Simulation summary

Task: estimate the r²SCAN+rVV10 result for cubic Al(110) deposited on cubic Co2FeAl(110).
Answer: work of separation 3.59 J/m^2, shortest interfacial contact distance 2.38 Å and contact potential -0.626 eV

Q: What does r²SCAN+rVV10 give for tetragonal HfSiO4(101) deposited on tetragonal HgCdTe2(100) [zincblende (110)]?
A: The work of separation is 0.482 J/m^2, the shortest interfacial contact distance is 2.15 Å and the dipole-induced potential shift at the interface is -0.771 eV.

Q: What does HSE06 + spin-orbit coupling give for the junction between GaN and AlGaN (37.5% Al) on a (10−10) Al0.375Ga0.625N substrate?
A: The conduction-band offset (Al0.375Ga0.625N minus GaN) is 0.372 eV, the calculated band gap E_g of GaN is 3.35 eV and the calculated band gap E_g of Al0.375Ga0.625N is 4.04 eV.

Q: What does r²SCAN+rVV10 with HSE06 band edges give for tetragonal SnO(001)/tetragonal Sr3Ti2O7(001)?
A: The valence-band offset (SnO minus Sr3Ti2O7) is 0.611 eV and the conduction-band offset (SnO minus Sr3Ti2O7) is -2.60 eV.